Computed values

- inverse spinel Ga2MgO4 in Imma, neutral gallium-site vacancy (V(Ga)) (4-fold site), 28-atom host supercell: PBE+D3(BJ) net spin magnetic moment per cell 2.999 μB, maximum spin magnetic moment on a single atom 0.381 μB
- hexagonal ordered In0.5Ga0.5Se0.5Te0.5 in P-6m2, bismuth-for-tellurium substitution (Bi(Te)), sublattice concentration 1/8: PBE+D3(BJ) (remark: doubtful: the moment doesn't fit the electron count, so bands are partly filled on this k-mesh) net spin magnetic moment per cell 0.667 μB, maximum spin magnetic moment on a single atom 0.182 μB
- Zn3Si2GeN6 in P31m, Al substituting for Si, 1 in 6: PBE (remark: doubtful) net spin magnetic moment per cell 0.305 μB, maximum spin magnetic moment on a single atom 0.045 μB
- trigonal ordered CuIn0.5Ga0.5O2 in P-3m1, neutral indium-site vacancy (V(In)), 32-atom host supercell: PBE+D3(BJ) net spin magnetic moment per cell 3 μB, maximum spin magnetic moment on a single atom 0.228 μB
- trigonal SnHf2S6 in P-3m1, neutral sulfur-site vacancy (V(S)) (site 1 of 3), 36-atom host supercell: LDA (remark: doubtful: the moment doesn't fit the electron count, so bands are partly filled on this k-mesh) net spin magnetic moment per cell 0.858 μB, maximum spin magnetic moment on a single atom 0.106 μB
- tetragonal rutile SnO2, nitrogen-for-oxygen substitution (N(O)), sublattice concentration 1/16: PBEsol net spin magnetic moment per cell 1 μB, maximum spin magnetic moment on a single atom 0.577 μB
- Ba2SrTi3O9 in P4mm, neutral O vacancy (site 6 of 6), 30-atom cell: PBE (remark: doubtful: the moment doesn't fit the electron count, so bands are partly filled on this k-mesh) net spin magnetic moment per cell 1.397 μB, maximum spin magnetic moment on a single atom 0.116 μB
- trigonal ordered Ga0.5Al0.5N in P3m1, neutral aluminum interstitial (Al(i)), 36-atom host supercell: PBE net spin magnetic moment per cell 1 μB, maximum spin magnetic moment on a single atom 0.158 μB
- monoclinic AlGaInP3 in Cm, neutral indium-on-phosphorus antisite defect (In(P)) (next to 2 Al, 1 Ga and 1 In), +1.6% biaxial epitaxial strain on (100) (ordered-phase indexing), 36-atom simulation cell: r²SCAN (remark: doubtful) net spin magnetic moment per cell 2 μB
- rutile-type MnF2, bismuth-for-manganese substitution (Bi(Mn)), sublattice concentration 1/8: PBEsol+U (remark: doubtful: the run may have ended in a false, metastable or unconverged electronic or spin state) net spin magnetic moment per cell 4 μB
- Al3B5N8 in Cm, S substituting for N (site 4 of 6), 1 in 16: optB86b-vdW net spin magnetic moment per cell 0.997 μB, maximum spin magnetic moment on a single atom 0.210 μB
- rhombohedral ordered Mg0.6Zn0.4O in R-3m, neutral magnesium-site vacancy (V(Mg)) (site 2 of 2), 40-atom host supercell: PBEsol (remark: doubtful: the moment doesn't fit the electron count, so bands are partly filled on this k-mesh) net spin magnetic moment per cell 1.656 μB, maximum spin magnetic moment on a single atom 0.152 μB